amorphous In-Zn-O with In:Zn = 1:3, O atom (bonded to 5 Zn at 2.00 to 2.19 Å), melt-quench model no. 7, without defects | LAK on r2SCAN geometries (remark: such values missed their lab check; a learned potential made the glass) | C_Q (e²qQ/h) of ¹⁷O 1.52 MHz
amorphous In-Ga-O with In:Ga = 2:1, O atom (bonded to 2 In and 2 Ga; 4.00 Å from the defect) at interstitial H (charge -1; as H on metal; nearest metals Ga at 1.5 Å, In at 2.5 Å, Ga at 2.6 Å, Ga at 3.1 Å and In at 3.4 Å) | LAK on r2SCAN geometries (remark: such values missed their lab check; a learned potential made the glass; usually not the lowest form at this charge; includes a lasting rearrangement of the glass) | C_Q (e²qQ/h) of ¹⁷O 3.21 MHz
amorphous phase of In-Ga-Zn-O with 1:4:1 cation stoichiometry, O atom (bonded to 2 Ga and 1 Zn; 1.67 Å from the defect) at an O vacancy (charge +2; the missing O was bonded to 2 Ga and 1 Zn; nearest metals Ga at 1.9 Å, Zn at 2.1 Å, Ga at 2.6 Å, Ga at 3.4 Å and Ga at 3.4 Å) | LAK on r2SCAN geometries (remark: such values missed their lab check; a learned potential made the glass; includes a lasting rearrangement of the glass) | C_Q (e²qQ/h) of ¹⁷O 6.21 MHz
amorphous phase of In-Ga-Zn-O with 3:2:1 cation stoichiometry, O atom (bonded to 4 In at 2.07 to 2.30 Å), melt-quench model no. 6, without defects | r2SCAN with semicore states (remark: such values missed their lab check; a learned potential made the glass) | C_Q (e²qQ/h) of ¹⁷O -1.61 MHz